Computed values

Task: estimate the RPBE result for the (001) surface of Pt5Au (space group P4/mmm).
Answer: RPBE activation energy for H₂O dissociation from the gas phase 0.75 eV, RPBE energy of the H₂O dissociation transition state relative to the gas-phase molecule and clean surface 0.75 eV and E_ads(dissociated H₂O, adjacent fragments, RPBE) 0.15 eV